## GeSi$_{15}$ (space group Cm), In atom occupying a Si lattice site (site 3 of 15), substitution level 1/45
DFT (PBEsol) results
remark: doubtful
substitution energy: 0.92 eV

## NbSeTe (space group P$\bar{6}$m2), As atom occupying a Se lattice site (site 1 of 2), substitution level 1/12
MACE-MPA-0 (machine-learned potential) results
remark: doubtful: it includes the strain energy of another functional's geometry
substitution energy: 1.25 eV

## CuP2 (space group P21/c), Zn substituting for Cu, 1 in 8
DFT (PBEsol) results
substitution energy: 0.82 eV

## O$_4$SiZr (space group I$\bar{4}$m2), Ti atom occupying a Zr lattice site, 1 in every 5, with -3.6% equibiaxial strain parallel to (001) in the ordered crystal's frame
WC results
remark: doubtful: it includes the strain energy of another functional's geometry
substitution energy: 0.44 eV

## MgCdSSe (space group P3m1), Al substituting for Mg, 1 in 9
DFT (PBEsol) results
remark: doubtful
substitution energy: 1.70 eV

## HgMgS$_2$ (space group R3m), Ga atom occupying a Hg lattice site, +1.5% biaxial strain in the (0001) plane (cubic {111}), 1 in 7 substituted
PET-OMAD-S (machine-learned potential) results
substitution energy: -0.84 eV

## As$_5$Ga$_4$In$_2$P (space group Pm), Ge atom occupying an In lattice site (next to 2 As and 2 P), substitution level 1/4
DFT (PBE) results
remark: doubtful
substitution energy: 0.89 eV

## PtS$_4$Se$_2$Sn$_2$ (space group P$\bar{3}$m1), Br atom occupying a S lattice site (next to 3 Sn), substitution level 1/16
rev-vdW-DF2 results
substitution energy: -0.10 eV

## Nb$_2$S$_5$Se$_3$W$_2$ (space group P3m1), Br atom occupying a Se lattice site (site 2 of 3), substitution level 1/9
PBE+D3(BJ) results
substitution energy: -0.62 eV

## Ge$_2$Sn (space group P3m1), In atom occupying a Sn lattice site (site 2 of 2), substitution level 1/8
r2SCAN meta-GGA results
remark: doubtful: it includes the strain energy of another functional's geometry
substitution energy: 0.19 eV

## Lu2IrAgBi2 (space group R3m), Co substituting for Ir, 1 in 4
DFT (PBE) results
substitution energy: 0.91 eV

## theta-Al$_2$O$_3$, Ga atom occupying an Al lattice site (6-fold site), substitution level 1/12
r2SCAN meta-GGA results
remark: doubtful: it includes the strain energy of another functional's geometry
substitution energy: 3.03 eV